First-principles data

MgPtAgIn (F-43m, cubic) was studied in r²SCAN, where its imaginary part of the interband dielectric function at 3 eV equals 14 and its imaginary part of the interband dielectric function at 5 eV equals 5.0.
CaPd4Al8 (I4/mmm, tetragonal) was studied in r²SCAN, where its imaginary part of the interband dielectric function at 0.5 eV equals 63, its imaginary part of the interband dielectric function at 0.75 eV equals 41, its imaginary part of the interband dielectric function at 1 eV equals 35, its imaginary part of the interband dielectric function at 1.25 eV equals 37, its imaginary part of the interband dielectric function at 1.5 eV equals 28 and its imaginary part of the interband dielectric function at 2 eV equals 14.
YSbS (P4/nmm, tetragonal) was studied in r²SCAN, where its imaginary part of the interband dielectric function at 0.5 eV equals 0.71, its imaginary part of the interband dielectric function at 0.75 eV equals 0.73, its imaginary part of the interband dielectric function at 1 eV equals 2.0, its imaginary part of the interband dielectric function at 1.25 eV equals 5.3, its imaginary part of the interband dielectric function at 1.5 eV equals 13 and its imaginary part of the interband dielectric function at 2 eV equals 6.0.
Sc3Ti2NbN6 (C2/m, monoclinic) was studied in r²SCAN, where its imaginary part of the interband dielectric function at 0.5 eV equals 48, its imaginary part of the interband dielectric function at 0.75 eV equals 17, its imaginary part of the interband dielectric function at 1 eV equals 6.6, its imaginary part of the interband dielectric function at 1.25 eV equals 18, its imaginary part of the interband dielectric function at 1.5 eV equals 8.6 and its imaginary part of the interband dielectric function at 2 eV equals 3.5.